Within r2SCAN, tantalum niobium carbide (Ta<sub>2</sub>NbC<sub>3</sub>) [Cmcm] is found to have a ΔH<sub>f</sub> of -0.72 eV/atom.

Within r2SCAN, ordered Mg<sub>0.75</sub>Hg<sub>0.25</sub>S [Pmn2<sub>1</sub>] is found to have a computed width of the largest electronic gap close to E<sub>F</sub> of 2.667 eV and a computed electronic gap between occupied and empty levels of 2.667 eV.

the La-Au-Ag compound LaAu<sub>10</sub>Ag<sub>2</sub> [P-1] was studied in WC, where its DOS within ~0.4 eV of E<sub>F</sub> equals 0.296 states/eV per atom.

Within SevenNet-l3i5 (machine-learned potential), the Nb-Pt compound Nb<sub>4</sub>Pt [Fmmm] is found to have a modulus of rigidity (Hill average) of 24.22 GPa, an isotropic Young's modulus in the Voigt–Reuss–Hill (VRH) scheme of 69.65 GPa, a Poisson's ratio from the Hill-averaged bulk and shear moduli of 0.438, a speed of sound (longitudinal, polycrystalline) of 4.546 km s⁻¹, a polycrystalline shear wave velocity of 1.512 km s⁻¹ and a Debye temperature Θ<sub>D</sub> from the average sound velocity of 196.3 K.

A cadmium-on-calcium substitution (CdCa) in Ca-Sc-Pt compound CaSc<sub>2</sub>Pt<sub>3</sub> [P4/mmm] (substitution level 1/4) was studied in HSE06, where its substitutional energy equals 0.70 eV.

Within vdW-DF3-opt1, a (10-10) film of Na3Sr3Sb2Bi (about 14 Å thick (on the ordered crystal's own axes), with Ba for the outermost Sr) is found to have an electron affinity of 2.27 eV.

Within PET-OMat-S (machine-learned potential), the (11-20) surface of Fe3Co2Ni2 [R3m] (6.2 Å film) is found to have a surface energy σ of 2.36 J/m2.

Within MACE-MPA-0 (machine-learned potential), a neutral Ga-on-Au antisite (5-fold site) in Ba2Au3InGa4 [P-4m2] (30-atom cell, from the pure elements) is found to have a formation energy E<sub>f</sub> of 0.36 eV.

Within r2SCAN, the (110) face of antifluorite lithium sulfide [Fm-3m] (slab thickness = 16.1 Å) is found to have an electron affinity of 1.67 eV.

The (110) face of lanthanum gallium germanide (La<sub>3</sub>Ga<sub>2</sub>Ge<sub>4</sub>) [C2/m] (slab thickness = 12.0 Å) was studied in HSE06, where its computed E<sub>gap</sub> equals 0.00 eV.

Within r2SCAN+rVV10, the Nb-Pd-Zn compound NbPd<sub>3</sub>Zn<sub>2</sub> [P4/mmm] is found to have a computed E<sub>gap</sub> of 0.00 eV.

Ba2CaIn2Sb4 [C2/m] was studied in r2SCAN, where its a-axis lattice constant equals 17.03 Å, its unit-cell parameter b equals 5.151 Å, its unit-cell edge length c equals 7.362 Å, its theoretical density equals 5.652 g cm⁻³, its nearest-neighbor distance averaged over all atoms equals 3.083 Å and its β angle of the conventional unit cell equals 110.2 deg.